{"formula": "C27 Cu1 Ta26", "sg": "Fm3̄m", "case": "treated as non-magnetic", "xc": "DFT-r2SCAN", "formation energy per atom [eV/atom]": -0.6}
{"formula": "As8 Mg3 Si6", "sg": "R3̄m", "xc": "LAK", "formation energy per atom [eV/atom]": -0.2}
{"formula": "Nb1 O6 Re1", "sg": "P1̄", "xc": "r2SCAN+rVV10", "formation energy per atom [eV/atom]": -2.1}
{"formula": "tetragonal Na3PS4", "sg": "P-421c", "xc": "DFT-HSE06", "formation energy per atom [eV/atom]": -1.0}
{"formula": "AgCu2TaTe4", "sg": "P-42m", "xc": "DFT-r2SCAN", "formation energy per atom [eV/atom]": -0.3}
{"formula": "Be1 Ga2 Se4", "sg": "I4̄2m", "xc": "r2SCAN+rVV10", "formation energy per atom [eV/atom]": -0.8}
{"formula": "Cs4 I13 Os1 Pr6", "sg": "C2/m", "xc": "r2SCAN+rVV10", "formation energy per atom [eV/atom]": -1.5}
{"formula": "Ga2 O8 Rb1 Sb1 Ti1", "sg": "P4₂/m", "xc": "DFT-r2SCAN", "formation energy per atom [eV/atom]": -2.2}
{"formula": "Al1 Ga3 O16 Sm4 Sr4", "sg": "P1̄", "xc": "rev-vdW-DF2", "formation energy per atom [eV/atom]": -3.0}
{"formula": "Bi7 I1 La7 O32 Y1", "sg": "P1", "case": "treated as non-magnetic", "xc": "DFT-r2SCAN", "formation energy per atom [eV/atom]": -2.1}
{"formula": "BIT", "sg": "I4̄3d", "xc": "r2SCANh", "formation energy per atom [eV/atom]": -2.3}
{"formula": "C1 Hf1 N1 Zr1", "sg": "P4/nmm", "xc": "DFT-r2SCAN", "formation energy per atom [eV/atom]": -1.6}
{"formula": "Hf3 N5 Sc1", "sg": "Cm", "xc": "DFT-r2SCAN", "formation energy per atom [eV/atom]": -1.9}
{"formula": "LiAgAlBS4", "sg": "I-4", "xc": "DFT-r2SCAN", "formation energy per atom [eV/atom]": -0.9}
{"formula": "As3 B7 Ge3 N7", "sg": "P3̄", "xc": "DFT-r2SCAN", "formation energy per atom [eV/atom]": -1.0}
{"formula": "Cu1 Ge48 Ti47", "sg": "Pm", "xc": "DFT-r2SCAN", "formation energy per atom [eV/atom]": -0.6}
{"formula": "Sr4PdO5", "sg": "I4/m", "xc": "r2SCAN+rVV10", "formation energy per atom [eV/atom]": -2.4}
{"formula": "YNiH3", "sg": "Cmcm", "xc": "DFT-r2SCAN", "formation energy per atom [eV/atom]": -0.6}
{"formula": "F1 N3 O2 S4", "sg": "P2₁/c", "xc": "r2SCAN+rVV10", "formation energy per atom [eV/atom]": -0.3}
{"formula": "Ba1 N2 Ti1", "sg": "P4/nmm", "xc": "DFT-PBEsol", "formation energy per atom [eV/atom]": -1.4}
{"formula": "Au1 Bi12 O28 Ta3", "sg": "P1", "xc": "DFT-HSE06", "formation energy per atom [eV/atom]": -1.4}
{"formula": "C4 Sn3 Ta2 Ti4", "sg": "P6̄m2", "xc": "DFT-r2SCAN", "formation energy per atom [eV/atom]": -0.7}
{"formula": "O6 Pb2 Zr1", "sg": "P4₂/mnm", "xc": "DFT-r2SCAN", "formation energy per atom [eV/atom]": -1.8}
{"formula": "Cu1 N32 Ti31", "sg": "Pm3̄m", "case": "treated as non-magnetic", "xc": "DFT-r2SCAN", "formation energy per atom [eV/atom]": -1.9}
{"formula": "Ni3Ga2Al2", "sg": "I4/mmm", "xc": "DFT-r2SCAN", "formation energy per atom [eV/atom]": -0.4}
{"formula": "Al1 Cu16 Ge7 Pr1 S32 Zn7", "sg": "P1", "xc": "B3LYP", "formation energy per atom [eV/atom]": -0.7}
{"formula": "Pd1 Sc1 Sn1", "sg": "F4̄3m", "xc": "DFT-PBEsol", "formation energy per atom [eV/atom]": -0.8}
{"formula": "C6 Ce1 Th2", "sg": "C2/c", "xc": "DFT-r2SCAN", "formation energy per atom [eV/atom]": -0.4}
{"formula": "ThCl2", "sg": "P63/mmc", "xc": "HSE06+D3", "formation energy per atom [eV/atom]": -2.0}
{"formula": "neodymium sesquitelluride", "sg": "Pnma", "experiment": "Nd2Te3 (phase not stated): formation enthalpy = -190 kcal/mol (298 K)", "xc": "DFT-r2SCAN", "formation energy per atom [eV/atom]": -1.7}
{"formula": "Cu4 V5", "sg": "Fmmm", "xc": "DFT-r2SCAN", "formation energy per atom [eV/atom]": 0.0}
{"formula": "trigonal hafnium molybdate", "sg": "P3̄1c", "xc": "DFT-r2SCAN", "formation energy per atom [eV/atom]": -2.6}